Simulation summary

Within r2SCAN on HSE06 geometries, a Ca–Si defect pair (Ca_Ga–Si_Ga) in gallium nitride (charge +1, spin 1/2, about C1 symmetry, nucleus: N with 3 Ga at 1.96 to 1.98 Å and 1 Ca at 2.26 Å, with the most spin) is found to have an e²Qq/h (¹⁴N) of 2.80 MHz and a Voronoi atomic spin population ρ of 0.642 electrons.